Computed values

H substituting for one Ti atom at a depth of 3.1 Å in Si/Ti-terminated TiSi(210), axes b < c < a, H sits at the side of the vacancy, whose formation is included | r²SCAN+rVV10 on rescaled rev-vdW-DF2 geometries (remark: the same calculation in rev-vdW-DF2 missed its lab check on pure metals) | substitution energy of H for Ti, H from gaseous ½ H2, Ti returned to solid Ti 3.21 eV | E_segr from a like site at 5.1 Å depth to this site (negative if exothermic) -0.24 eV
sodium in place of an tantalum atom in amorphous Ir45Ta55, mean over sites | RPBE on r²SCAN geometries (remark: not checked against measurements; a learned potential made the glass; only 2 sites gave a value) | substitutional energy with respect to bulk sodium and bulk tantalum 3.24 eV
Zr_Si in tetragonal MoSi2(110) (Mo/Si termination, site depth 4.5 Å) | rev-vdW-DF2 (remark: this method missed its lab check on pure metals) | ΔE_sub (Zr from Zr(s), Si to Si(s)) 1.80 eV
S substituting for one Co atom at a depth of 2.1 Å in Al/Co-terminated CoAl(110), S relaxes off the site | RPBE on rescaled rev-vdW-DF2 geometries (remark: the same calculation in rev-vdW-DF2 missed its lab check on pure metals; metastable, as a structure with a displaced host atom lies lower) | reaction energy for replacing one Co with S, consuming H2S(g) and forming H2(g) and ferromagnetic Co(s) 1.99 eV | E_segr from a like site at 4.1 Å depth to this site (negative if exothermic) -1.15 eV
Si-terminated ZrSi2(021) surface with one Si atom at 5.3 Å depth replaced by Sc, axes c < a < b | BEEF-vdW on rescaled rev-vdW-DF2 geometries (remark: the same calculation in rev-vdW-DF2 missed its lab check on pure metals) | ΔE_sub (Sc from Sc(s), Si to Si(s)) 1.49 eV
gold in place of an titanium atom in amorphous Ti35Al15N50, mean over sites | DFT-r2SCAN (remark: not checked against measurements; a learned potential made the glass) | substitutional energy with respect to bulk gold and bulk titanium 3.91 eV
Ga_Ni in NiAl(100) (Al-terminated, site depth 4.3 Å) | rev-vdW-DF2 (remark: this method missed its lab check on pure metals; the clean slab may be magnetic; run without spin, though it may be magnetic) | substitution energy ΔE_sub (Ga source: GaH3 gas minus 3/2 H2, Ni sink: bulk ferromagnetic Ni) 0.49 eV
yttrium in place of an molybdenum atom in amorphous MoN, mean over sites | RPBE on r²SCAN geometries (remark: not checked against measurements; a learned potential made the glass; the glass settled further at some sites) | substitutional energy with respect to bulk yttrium and bulk molybdenum -0.99 eV
Sc in place of one Pd atom 3.9 Å below the Pd(100) surface | BEEF-vdW on rescaled rev-vdW-DF2 geometries (remark: the same calculation in rev-vdW-DF2 missed its lab check on pure metals) | ΔE_sub (Sc from Sc(s), Pd to Pd(s)) -3.72 eV
Pd_Ta in TaSi2(10-12) (Si-terminated, site depth 0.8 Å) | RPBE on rescaled rev-vdW-DF2 geometries (remark: the same calculation in rev-vdW-DF2 missed its lab check on pure metals) | ΔE_sub (Pd from Pd(s), Ta to Ta(s)) 0.50 eV | E_segr from a like site at 4.2 Å depth to this site (negative if exothermic) -1.31 eV
single Zr-for-Ni substitution in the top atomic plane of a ferromagnetic Ni(111) slab | rev-vdW-DF2 (remark: this method missed its lab check on pure metals) | formation energy of substitutional Zr on the Ni site, referenced to solid Zr and ferromagnetic solid Ni -1.62 eV | E_segr from a like site at 4.0 Å depth to this site (negative if exothermic) -0.73 eV
In substituting for one Si atom at a depth of 3.3 Å in Ni/Si-terminated NiSi(010), axes b < a < c | BEEF-vdW on rescaled rev-vdW-DF2 geometries (remark: the same calculation in rev-vdW-DF2 missed its lab check on pure metals) | reaction energy of In-for-Si substitution by InH3 gas, with 3/2 H2(g) and solid Si as by-products -0.69 eV | E_segr from a like site at 5.0 Å depth to this site (negative if exothermic) -0.15 eV
Br in place of one N atom 2.4 Å below the N-terminated ε-TaN(10-11) surface | r²SCAN+rVV10 on rescaled rev-vdW-DF2 geometries (remark: the same calculation in rev-vdW-DF2 missed its lab check on pure metals; metastable, as the impurity lies over 1 eV lower away from the site) | E_f(Br_N) with μ_Br = E(HBr, g) − ½ E(H2) and μ_N = E(NH3, g) − 3/2 E(H2) 7.52 eV | E_segr from a like site at 4.8 Å depth to this site (negative if exothermic) -0.36 eV
Be on Ru's site in amorphous Ru80P20, mean over sites | RPBE on r²SCAN geometries (remark: not checked against measurements; a learned potential made the glass) | substitutional energy with respect to bulk beryllium and bulk ruthenium -0.37 eV
Zr_Ti in Al3Ti(110) (Al-terminated, site depth 4.0 Å) | rev-vdW-DF2 (remark: this method missed its lab check on pure metals) | ΔE_sub (Zr from Zr(s), Ti to Ti(s)) -0.12 eV
Pd in place of one Nb atom 4.1 Å below the Si-terminated NbSi2(10-12) surface | BEEF-vdW on rescaled rev-vdW-DF2 geometries (remark: the same calculation in rev-vdW-DF2 missed its lab check on pure metals) | ΔE_sub (Pd from Pd(s), Nb to Nb(s)) 1.84 eV
rhenium in place of an zirconium atom in amorphous Ni50Zr50, mean over sites | PBEsol on r²SCAN geometries (remark: not checked against measurements; a learned potential made the glass; only 2 sites gave a value) | substitutional energy with respect to bulk rhenium and bulk zirconium 0.63 eV
Al/Rh-terminated (110) face of RhAl with one niobium atom substituted at a top-layer aluminum site | r²SCAN+rVV10 on rescaled rev-vdW-DF2 geometries (remark: the same calculation in rev-vdW-DF2 missed its lab check on pure metals) | ΔE_sub (Nb from Nb(s), Al to Al(s)) 1.50 eV | E_segr from a like site at 4.3 Å depth to this site (negative if exothermic) -0.44 eV
phosphorus in place of an molybdenum atom in amorphous MoN, mean over sites | RPBE on r²SCAN geometries (remark: not checked against measurements; a learned potential made the glass) | substitutional energy with respect to bulk phosphorus and bulk molybdenum 1.54 eV
rhenium in place of an tungsten atom in amorphous W2C, mean over sites | PBEsol on r²SCAN geometries (remark: not checked against measurements; a learned potential made the glass) | substitutional energy with respect to bulk rhenium and bulk tungsten 0.29 eV
Ru(10-10) with one Ru atom 0.7 Å below the surface replaced by Rh | BEEF-vdW on rescaled rev-vdW-DF2 geometries (remark: the same calculation in rev-vdW-DF2 missed its lab check on pure metals) | ΔE_sub (Rh from Rh(s), Ru to Ru(s)) -0.16 eV | E_segr from a like site at 4.6 Å depth to this site (negative if exothermic) -0.11 eV
one zirconium atom replacing a host atom in the outermost atomic plane of the stepped (321) face of molybdenum | r²SCAN+rVV10 on rescaled rev-vdW-DF2 geometries (remark: the same calculation in rev-vdW-DF2 missed its lab check on pure metals) | ΔE_sub (Zr from Zr(s), Mo to Mo(s)) -1.15 eV | E_segr from a like site at 4.0 Å depth to this site (negative if exothermic) -0.99 eV
Rh substituting for one Ru atom at a depth of 0.2 Å in Ru/Si-terminated RuSi(110) (CsCl structure) | BEEF-vdW on rescaled rev-vdW-DF2 geometries (remark: the same calculation in rev-vdW-DF2 missed its lab check on pure metals) | ΔE_sub (Rh from Rh(s), Ru to Ru(s)) -0.45 eV | E_segr from a like site at 4.2 Å depth to this site (negative if exothermic) -0.42 eV
Pd substituting for one Si atom at a depth of 0.6 Å in Co/Si-terminated CoSi(100) | RPBE on rescaled rev-vdW-DF2 geometries (remark: the same calculation in rev-vdW-DF2 missed its lab check on pure metals; the clean slab may be magnetic) | ΔE_sub (Pd from Pd(s), Si to Si(s)) 1.53 eV
antimony in place of an nickel atom in amorphous Ni60Nb40, mean over sites | PBEsol on r²SCAN geometries (remark: not checked against measurements; a learned potential made the glass; only 2 sites gave a value) | substitutional energy with respect to bulk antimony and bulk nickel 0.61 eV
Pd substituting for one Ti atom in the outermost layer of the Si/Ti-terminated C54-TiSi2(131) surface, axes a < b < c | RPBE on rescaled rev-vdW-DF2 geometries (remark: the same calculation in rev-vdW-DF2 missed its lab check on pure metals) | ΔE_sub (Pd from Pd(s), Ti to Ti(s)) -0.52 eV | E_segr from a like site at 4.6 Å depth to this site (negative if exothermic) -1.64 eV
indium in place of an titanium atom in amorphous Ti35Al15N50, mean over sites | DFT-r2SCAN (remark: not checked against measurements; a learned potential made the glass) | substitutional energy with respect to bulk indium and bulk titanium 3.63 eV
Cu substituting for one Ti atom at a depth of 0.2 Å in Si/Ti-terminated Ti5Si3(0001) | RPBE on rescaled rev-vdW-DF2 geometries (remark: the same calculation in rev-vdW-DF2 missed its lab check on pure metals) | ΔE_sub (Cu from Cu(s), Ti to Ti(s)) 0.61 eV | E_segr from a like site at 5.1 Å depth to this site (negative if exothermic) -1.22 eV
single Zr-for-Al substitution 4.2 Å under the mixed Al–Ru termination of RuAl(110) | r²SCAN+rVV10 on rescaled rev-vdW-DF2 geometries (remark: the same calculation in rev-vdW-DF2 missed its lab check on pure metals; the slab may have a lower magnetic state) | ΔE_sub (Zr from Zr(s), Al to Al(s)) 0.00 eV
boron in place of an tantalum atom in amorphous TaC, mean over sites | PBEsol on r²SCAN geometries (remark: not checked against measurements; a learned potential made the glass) | substitutional energy with respect to bulk boron and bulk tantalum 3.10 eV
Co in place of one Cu atom in the top plane of the Cu(100) surface | BEEF-vdW on rescaled rev-vdW-DF2 geometries (remark: the same calculation in rev-vdW-DF2 missed its lab check on pure metals) | substitutional defect formation energy E_f (μ_Co from ferromagnetic bulk Co, μ_Cu from bulk Cu) 0.97 eV
rhenium in place of an iridium atom in amorphous Ir45Ta55, mean over sites | RPBE on r²SCAN geometries (remark: not checked against measurements; a learned potential made the glass; only 2 sites gave a value) | substitutional energy with respect to bulk rhenium and bulk iridium 0.94 eV